Simulation summary

formula & theory & length of the newly formed Rh–S bond in the first product [Å] & BO_Mayer(Rh–S) of the new bond in product 1 & q_Hirshfeld(Rh) in product 1 [e] & length of the newly formed H–C bond in the second product [Å] & second-product Mayer bond order for the newly created H–C bond \\
\hline
vapor-phase protolysis CpRh(CH2=CH2)2 + CH3SH → Rh(C2H4)2(CH3S) + CpH & ωB97X-D3(BJ) & 2.24 & 0.86 & 0.28 & 1.11 & 0.92 \\